Q: What does G₀W₀@r2SCAN give for ScP [F-43m]?
A: The calculated G0W0 band gap is 2.60 eV.
When ScP (Fm-3m) is measured, the band gap is 1.1 eV.